First-principles data

Calculations on He_i at the 30° Shockley partial in C (space group Fd-3m, no. 227) (Burgers vector 1/6⟨112⟩, line along ⟨110⟩, glide plane (111), core structure: glide set, with its core atoms paired along the line, one defect per 10.1 Å of line) with dielectric-dependent r2SCAN hybrid on r2SCAN geometries (remark: the same calculation in r2SCAN missed its lab check in Si) yield a binding energy to the dislocation (positive if they attract, charge 0) of 3.49 eV.
With rev-vdW-DF2, we obtain for one arsenic atom replacing a host atom 3.4 Å beneath the (100) face of ferromagnetic nickel (remark: this method missed its lab check on pure metals) a substitution energy (As taken from gaseous AsH3 minus 3/2 H2, Ni returned to ferromagnetic solid Ni) of -1.31 eV and a segregation energy (from the like site 5.2 Å deep, negative if this site is favored) of 0.02 eV.
With DLPNO-CCSD(T)/CBS//B3LYP-D4 plus ωB97M-V/SMD solvation with no outer waters and a literature proton hydration energy, we obtain for [Pt(C6H5N3)(H2O)3]2+ = [Pt(C6H5N3)(OH)(H2O)2]+ + H+ (aqueous) (ligand, in any protonation state: benzotriazole) (remark: the same calculation in ωB97M-V/SMD missed its lab check; the method's mean absolute error on like measurements is 4.4 log units) a pKa at 25 °C of -2.2.
Calculations on the reaction Mg-O + NH3 → Mg-NH2 + H-O of one molecule with one Mg-O bond in CaMgSi2O6 in the amorphous state (for the bond with the lowest-lying transition state identified) with r2SCAN on r2SCAN+rVV10 geometries (remark: barely checked against measurements; a learned potential made the glass; probably about 0.2 eV too low, to judge by coupled cluster on molecules; the search is unsure in glasses with a metal; not counting bonds whose product is barely a minimum) yield an activation barrier (from the molecule's lowest state beside the bond) of 1.30 eV.
With hybrid DFT (HSE06), we obtain for V_Si near the interface of HfO2/SiO2 on Si(110) (4.4 Å into the Si from interface 4, the lower (110) face of Si against SiO2, at a site bonded to 4 Si) (remark: one site in one model; this method missed its lab check) an isotropic Si-29 hyperfine coupling of the atom with the most spin (charge state +1) of -174.0 MHz.
Calculations on the band of the antisymmetric N-C stretch of CH3 bonded to N (one mode per cell) at the reacting site after the step Ge-H* + SiMe3(NMe2) → Ge-NMe2* + SiHMe3 on Ge(100)-(2×1), with one H on each dimer atom (1.3 nm² cell) with r2SCAN+rVV10 (remark: the product may have lower forms) yield a mean length of the stretching bonds of 1.453 Å and a Cartesian force constant between the bond's two atoms (along the bond) of 20.1 eV/Å².
Calculations on the vacancy-N pair (V_O–N_O) in rhombohedral perovskite AlLaO3 (minimum-energy configuration at every charge state) with hybrid DFT (HSE06) (remark: rough, as the host's stress is far from linear; not checked against measurements) yield a relaxation volume (charge 0) of 1.3 Å³.
With RPBE//rev-vdW-DF2, we obtain for the reaction SiH3N(CH3)2* → SiH2N(CH3)2* + H* on Si-terminated PtSi(011) (axes b < a < c) precovered with 5.1 F per nm² (1.58 nm² cell) (remark: the surface itself rearranges; the layer rearranges into a higher form than its reference, and a lower one may exist; DFT didn't follow the whole path) an activation barrier from the adsorbed reactant of 1.01 eV and an energy of the transition state less that on the clean surface, both relative to the gas of 0.94 eV.
With r2SCAN on HSE06 geometries, we obtain for the Ti-O pair (Ti_Al–O_N) in AlN (charge +1, spin 1/2, about Cs symmetry, nucleus: O with 3 Al at 1.90 to 1.93 Å and 1 Ti at 2.10 Å, part of the defect, 2.1 Å from the atom with the most spin) (remark: in a test radical the isotropic part was over 25% off the all-electron value) an isotropic ¹⁷O hyperfine coupling a of -4.74 MHz and an axial ¹⁷O hyperfine coupling b (A∥ = a + 2b) of -3.47 MHz.
With HSE06 on r2SCAN geometries, we obtain for a Zn atom (bonded to 4 O; 3.91 Å from the defect) at interstitial H (charge -1; as a hydroxyl; nearest metals Ga at 2.3 Å, Ga at 2.5 Å, Ga at 2.5 Å, Zn at 3.0 Å and Zn at 3.5 Å) in amorphous Ga-Zn oxide (Ga:Zn = 1:2) (remark: such values missed their lab check; a learned potential made the glass; metals trap two of the electrons, and in HSE06 such forms are almost never as stable as charge +1) a quadrupole coupling C_Q of ⁶⁷Zn of -13.4 MHz.
With RPBE at r2SCAN's lattice, we obtain for the Sn-C pair (Sn_In–C_As) in CuAu-I ordered In0.5Ga0.5As (space group P-4m2, no. 115) (In and Ga in alternate (001) planes (the real alloy is mostly random), charge 0, Cs symmetry, local vibrational mode: the highest of 3) a harmonic wavenumber (64-site cell, one k-point) of 535 cm-1.
With optB88-vdW//rev-vdW-DF2, we obtain for the reaction Ti(N(CH3)2)3(Cp)* → Ti(N(CH3)2)3* + (Cp)* on Si-terminated C54-TiSi2(111) precovered with 3.3 N(CH3)2 per nm² (slab cell with a surface area of 1.82 nm²) (remark: the same calculation in rev-vdW-DF2 missed its lab check on clean surfaces' barriers; it binds differently on the clean surface) an energy of the transition state less that on the clean surface, both relative to the gas of 1.53 eV.